Computed values

Zn₄SeS₃ [P4̄3m] by revPBE+D3(BJ) -> CBM effective mass 0.17 m_e
Ge₃Si₃N₈ [Pm], -1% biaxial strain in the (010) plane by PBE+D3 -> CBM effective mass 0.45 m_e
MnMg₃O₄ [Pm3̄m] by PBEsol -> CBM effective mass 0.33 m_e
CaSO₄ [Pmn2₁] by PBE -> CBM effective mass 0.53 m_e
Al₂AsSb [F4̄3m], -1% biaxial strain in the (001) plane by PBEsol -> CBM effective mass 0.10 m_e
Mo₂Se₃Te [P3̄m1] by PBE+D3(BJ) -> CBM effective mass 0.66 m_e
Zn₃SSeTe [P3m1], +1.5% biaxial strain in the (0001) plane by LDA (remark: doubtful: the gap is so narrow that the bands may be inverted) -> CBM effective mass 0.06 m_e
ZnSi2O5 [Cmcm] by PBEsol -> CBM effective mass 0.38 m_e
TaYO₄ [P4̄m2] by PW91 (remark: doubtful) -> CBM effective mass 0.69 m_e
MoPbSr₂O₆ [Fm3̄m] by SCAN -> CBM effective mass 1.72 m_e
Ti₂ZrSrBa₂O₉ [Cmmm] by rSCAN -> CBM effective mass 0.70 m_e
In₂TeS [Cm] by PBE -> CBM effective mass 0.31 m_e
CuGaPCl [I212121], -1.5% biaxial strain in the (001) plane by PBE -> CBM effective mass 0.17 m_e
ZrLi₂F₆ [P3̄1m], -1% biaxial strain in the (0001) plane by LDA (remark: doubtful) -> CBM effective mass 4.28 m_e
TiBi₂PbO₆ [R3] by LDA+U -> CBM effective mass 0.83 m_e
Sc₂YN₃ [P4/mmm] by SCAN (remark: doubtful) -> CBM effective mass 0.22 m_e
HfCa₄O₆ [R3̄c] by PBE (remark: doubtful) -> CBM effective mass 1.39 m_e
Ga₃InB₄O₁₂ [R32] by RPBE -> CBM effective mass 0.47 m_e
zinc-blende SiGe, +2% uniaxial strain along [111], other dimensions held by LDA (remark: doubtful: the k-points may have missed a band edge, or a crossing of bands) -> CBM effective mass 0.28 m_e
Ga₄Se₃S [P3m1], +2% biaxial strain in the (0001) plane by PBE+D3(BJ) -> CBM effective mass 0.11 m_e
TaYLi₄O₆ [C2] by PBEsol -> CBM effective mass 0.83 m_e
orthorhombic MgSiN₂ by LDA -> CBM effective mass 0.38 m_e
2H-CuInO2 [P63/mmc] by AM05 -> CBM effective mass 0.50 m_e
Cu2CaSiTe4 [I-42m] by PBE -> CBM effective mass 0.54 m_e
Ti₂CaBaO₆ [P4/mmm], at 4 GPa by r2SCAN -> CBM effective mass 0.61 m_e
Al₂ScBN₄ [P3m1] by PBE -> CBM effective mass 0.80 m_e
TiHfZrSr₃O₉ [Amm2] by LDA -> CBM effective mass 0.64 m_e
Zr₂SrBaO₆ [Amm2], +1% uniaxial strain along [001] by PBEsol -> CBM effective mass 0.53 m_e
InScY₂N₄ [Pmmm], +4.5% shear strain between [100] and [010] by TPSS -> CBM effective mass 0.20 m_e
SnPbCs₂I₆ [Pmc2₁], +1.5% biaxial strain in the (001) plane by PBE -> CBM effective mass 0.52 m_e
InB₂P₃ [R3], +2% biaxial strain in the (11-20) plane by PBE+D3 -> CBM effective mass 0.40 m_e
TiZrN₂O [Cc], -1% biaxial strain in the (001) plane by r2SCAN -> CBM effective mass 1.27 m_e